Simulation summary

crystal & space group & system & theory & remark & result & experiment \\
\hline
Er3Rh2In3 & P-62m & (21-31) surface & r²SCAN & - & surface energy 1.23 J/m² & - \\
Ca3Ga3Al2 & Cmcm & - & r²SCAN & - & density 3.51 g/cm³; energy above competing phases -10 meV/atom; cohesive energy 3.25 eV/atom; states at Fermi level 0.27 per eV per atom & - \\
Fe2Co3Al & Cmmm & (100) surface & r²SCAN & - & surface energy 2.60 J/m² & - \\
α-zinc metaphosphate & C2/c & - & HSE06 & - & net magnetic moment 0.00 μB per atom & - \\
Ca2P3Pd6 & P-62m & (21-30)-oriented surface & r²SCAN & - & surface energy 1.10 J/m² & - \\
fcc elemental cerium & - & NM calculation & r²SCAN & - & formation energy 0.00 eV per atom & - \\
La3BiO2 & I4/mmm & (103) surface & r²SCAN & - & surface energy 0.71 J/m² & - \\
Zr2TaGe2 & P4/mbm & (221) surface & r2SCAN+rVV10 & - & work function 4.04 eV & - \\
PbNiO3 & R3c & - & r2SCAN+U & - & computed least direct gap 0.52 eV & - \\
Al4NiSc2Si2 & I4/mmm & - & r2SCAN+rVV10 & - & shear modulus 70 GPa; Young's modulus 173 GPa & - \\
Pd16B3 & C2/c & (20-1) surface & RPBE & - & surface energy 1.24 J/m² & - \\
CoNpPt & Imma & - & r²SCAN & - & volume 17.4 Å³ per atom & - \\
Cu2InBS4 & I-4 & - & r²SCAN & - & computed band gap 1.56 eV & - \\
Nb5S4 & I4/m & (120)-oriented surface & r2SCAN+rVV10 & perhaps lowered by a distortion & surface energy 1.33 J/m² & - \\
AuH2Pt2 & I4/mmm & (114)-oriented surface & r²SCAN & - & adsorption energy of whole H2 in r2SCAN -0.44 eV & - \\
Fe5Ni7 & P4/mmm & (113) surface & r²SCAN & on (113), next to Fe and Ni & energy of CH4's fragments side by side in r2SCAN -0.21 eV & - \\
Ga2O6Sr3 & R-3c & (01-12)-oriented surface & r²SCAN & - & surface energy 0.99 J/m² & - \\
LiNaTe & P4/nmm & - & HSE06 & - & computed band gap 3.12 eV & - \\
Y7Al24CrO48 & C2 & - & HSEsol & the magnetic order is undecided & largest atomic moment 2.49 μB; magnetisation 0.04 T & - \\
pentaniobium trisilicide & P63/mcm & - & GGA-PBEsol & - & formation energy -0.64 eV per atom & Nb5Si3 (I4/mcm): formation enthalpy -485.3 kJ/mol (298 K) \\
Cd15MgSe16 & Im-3m & - & B3LYP & - & density 6.41 g/cm³; energy above competing phases 235 meV/atom & - \\
titanium disulphide & R3m & NM calculation & r²SCAN & - & density 3.14 g/cm³; cohesive energy 5.01 eV/atom & TiS2 (P-3m1): density 3.22 g/cm³ (293 K), cohesive energy 4.94 eV per atom (heats of formation) \\
AsNb2Ni & P21/m & - & r²SCAN & - & shear modulus 94 GPa; Young's modulus 246 GPa & - \\
PtSi24Ta11 & C2 & dilute Pt solute & r²SCAN & with the Pt on Si & heat of solution of the dopant 0.30 eV; heat of solution of the dopant at saturation 1.45 eV; change of volume by one atom of the dopant 5.9 Å³; binding energy of the dopant with a vacancy -0.04 eV & - \\
AgCu4Er & F-43m & neutral missing Cu atom, in the copper-rich limit & r2SCAN+rVV10 & - & formation energy 1.21 eV & - \\
Cd5OS4 & I-4 & - & a fit to the RPA's screening (on r2SCAN's bands) & - & inverse range of the screening 1.24 Å⁻¹ & - \\
strontium pyroantimonate & Imma & (110)-oriented surface & r2SCAN+rVV10 & - & surface energy 1.39 J/m² & - \\
thorium tritelluride & Cmcm & - & r2SCAN+rVV10 & - & volume 31.9 Å³ per atom & - \\
In2Pt3 & P63/mmc & - & r2SCAN+rVV10 & - & volume 18.6 Å³ per atom & - \\
InTi2W & P4/mmm & (001)-oriented surface & RPBE & - & adsorption energy of H by RPBE -0.71 eV; adsorption energy of OH by RPBE -1.438 eV; adsorption energy of H less that of OH by RPBE 0.73 eV & - \\
Ge3Hf5 & P63/mcm & - & GGA-PBEsol & - & formation energy -0.75 eV per atom & - \\
LaO9V3 & C2221 & - & r²SCAN & - & net magnetic moment 0.00 μB per atom & - \\